DFT results

## Be$_{4}$S$_{3}$O (P-43m, #215)
r2SCAN0+SOC results
computed minimum direct energy gap: 4.499 eV

## Al$_{2}$PAs (Pmc2$_{1}$, #26)
LDA (VWN) results
computed minimum direct energy gap: 1.671 eV

## Li3AuCl4 (R3m)
HSE06 results
computed minimum direct energy gap: 2.999 eV

## CdAl4P4Te (R3m)
HSE12 results
computed minimum direct energy gap: 1.924 eV